1. Pb3SSeTe (P3m1, trigonal): HSE06 calculated VBM–CBM gap 1.02 eV
2. TaTiNb4Si4 (P4/m, tetragonal): r2SCAN+D3(BJ) calculated VBM–CBM gap 0.00 eV
3. rhombohedral tungsten disulphide, under uniaxial strain of +2.4% in the [11-20] direction: LDA calculated VBM–CBM gap 0.74 eV [lab value: unstrained WS2 (3R, R3m): optical gap 2.07 eV]
4. Co6Zn3Si2Ge (Cmmm), +2% biaxial strain in the (001) plane: HSE12 calculated VBM–CBM gap 0.00 eV
5. ordered Zr0.5Hf0.5N (Pmma, orthorhombic): LDA calculated VBM–CBM gap 0.00 eV
6. Ti2SSeTe2 (P3m1, trigonal), (0001) plane strained biaxially by -2.4%: rVV10 calculated VBM–CBM gap 0.00 eV
7. Pb4Cd2Se3S3 (C2, monoclinic): HSE06 calculated VBM–CBM gap 1.00 eV
8. ordered Sc0.5In0.5N (R3m, rhombohedral), +1.5% strain along [0001], no Poisson relaxation: evGW@r2SCAN calculated VBM–CBM gap 2.22 eV
9. Ti3VAl2C2 (P3m1): HSE06 calculated VBM–CBM gap 0.00 eV
10. Fr2ZnCdI6 (P-3m1): HSE06 calculated VBM–CBM gap 2.94 eV
11. ZrRu2Ge (Fm-3m): r2SCAN (remark: doubtful: the gap is so narrow that the bands may be crossed or inverted) calculated VBM–CBM gap 0.13 eV
12. K2TaBiO6 (Fm-3m, cubic): DD-RSH-CAM calculated VBM–CBM gap 3.35 eV
13. CdNiC2O6 (R-3, rhombohedral), (0001) plane strained biaxially by +2%: HSE06 calculated VBM–CBM gap 5.03 eV
14. K2HfTeO6 (Fm-3m, cubic): HSE06 calculated VBM–CBM gap 4.26 eV
15. LaOH (F-43m, cubic): r2SCAN+D3(BJ) calculated VBM–CBM gap 3.94 eV
16. Be2Zn2TeSe3 (Pm, monoclinic), (100) plane strained biaxially by -1%: r2SCAN+SOC calculated VBM–CBM gap 1.85 eV